compound  symmetry  method  remark  computed bandgap energy [eV]  experiment
Cs2Pr2PaS6 (cesium praseodymium protactinium sulfide)  C2/m  HSE06 hybrid DFT  4f levels left out  1.82  -
IrSe2F  C2/m  HSE06 hybrid DFT  -  1.12  -
rock-salt RbCl  Fm-3m  r2SCAN+rVV10  -  5.53  band gap 8.2 eV (NaCl type)
C5H9Cl5MoNO2  P21  HSE06 hybrid DFT  -  3.00  -
C14H14N4O2  P-1  HSE06 hybrid DFT  -  4.84  -
CuSnGeTe3  P21/m  HSE06 hybrid DFT  -  0.00  -
Hg3ZrS2Cl6  P21/c  HSE06 hybrid DFT  -  3.92  -
PtSi64 (platinum silicide)  R-3m  HSE06 hybrid DFT  -  0.84  -